Calculations on infinite-layer SrCuO2 with PBE yield a Debye temperature ΘD from the average sound velocity of 477.1 K.